Calculated properties

Calculations on KF2 (R-3m) with r2SCAN+rVV10 yield a ρ of 2.72 g cm⁻³, a signed distance to the hull of all other phases (positive above) of 59 meV per atom and an E_coh per atom of 2.90 eV per atom. With r2SCAN, we obtain for tetragonal SrCdBi₂ (I4/mmm) a ρ of 8.07 g cm⁻³, an E_coh per atom of 2.44 eV per atom and a DOS at the Fermi level of 0.21 per eV per atom. Experiment gives it a density of 8.35 g/cm³ (SrZnBi2 type, single crystal, X-ray density, X-ray diffraction). Calculations on hexagonal NaEuAs (P6̄2m) with r2SCAN yield a ρ of 5.36 g cm⁻³, a signed distance to the hull of all other phases (positive above) of 2 meV per atom, an E_coh per atom of 3.08 eV per atom and a DOS at the Fermi level of 0.04 per eV per atom. Calculations on orthorhombic CsCuZrSe₃ (Cmcm) with PBE yield a ρ of 5.27 g cm⁻³, a signed distance to the hull of all other phases (positive above) of -61 meV per atom and an E_coh per atom of 4.20 eV per atom. Calculations on double perovskite Sr₂FeSbO₆ (P2₁/c) with r2SCAN+U yield a ρ of 5.97 g cm⁻³ and a signed distance to the hull of all other phases (positive above) of 24 meV per atom. With r2SCAN+rVV10, we obtain for orthorhombic AlSCl (Iba2) a ρ of 2.12 g cm⁻³, a signed distance to the hull of all other phases (positive above) of 18 meV per atom and an E_coh per atom of 4.22 eV per atom. When AlSCl (orthorhombic) is measured, the density is 1.87 g/cm³. Calculations on monoclinic ScMnCo₂Si₂ (P2₁/m) with r2SCAN yield a ρ of 5.72 g cm⁻³, an E_coh per atom of 4.93 eV per atom and a DOS at the Fermi level of 0.166 per eV per atom. Calculations on monoclinic NaLiGeO₃ (Cc) with PBE yield a ρ of 3.28 g cm⁻³, a signed distance to the hull of all other phases (positive above) of 42 meV per atom and an E_coh per atom of 4.46 eV per atom. Calculations on Mn2Fe3VO8 (Cm) with r2SCAN+U yield a ρ of 4.90 g cm⁻³ and a signed distance to the hull of all other phases (positive above) of 29 meV per atom. Calculations on trigonal YCuZnP₂ (P3m1) with r2SCAN yield a ρ of 5.25 g cm⁻³, a signed distance to the hull of all other phases (positive above) of -30 meV per atom and an E_coh per atom of 4.17 eV per atom. Calculations on orthorhombic K₂Be₃S₄ (C222) with PBE yield a ρ of 2.26 g cm⁻³, a signed distance to the hull of all other phases (positive above) of 9 meV per atom and an E_coh per atom of 3.90 eV per atom. Calculations on cubic TiV₂Al (Fm3̄m) with PBE yield a ρ of 4.83 g cm⁻³, a signed distance to the hull of all other phases (positive above) of 117 meV per atom, an E_coh per atom of 4.96 eV per atom and a DOS at the Fermi level of 1.92 per eV per atom. Calculations on cubic Mn₄VS₈ (F4̄3m) with r2SCAN yield a ρ of 3.55 g cm⁻³, a signed distance to the hull of all other phases (positive above) of 75 meV per atom, an E_coh per atom of 4.04 eV per atom and a DOS at the Fermi level of 0.45 per eV per atom. With rev-vdW-DF2, we obtain for orthorhombic plumbous oxide a ρ of 9.33 g cm⁻³ and a signed distance to the hull of all other phases (positive above) of -188 meV per atom. Experiment gives it a density of 9.64 g/cm³ (yellow, orthorhombic (massicot), 303 K, X-ray). Calculations on rhombohedral K₃OCl (R3̄c) with r2SCAN yield a ρ of 2.09 g cm⁻³, a signed distance to the hull of all other phases (positive above) of 22 meV per atom and an E_coh per atom of 2.91 eV per atom. Calculations on hexagonal HfNbSi₄ (P6₂22) with r2SCAN yield a ρ of 6.98 g cm⁻³, a signed distance to the hull of all other phases (positive above) of 48 meV per atom, an E_coh per atom of 5.75 eV per atom and a DOS at the Fermi level of 0.19 per eV per atom.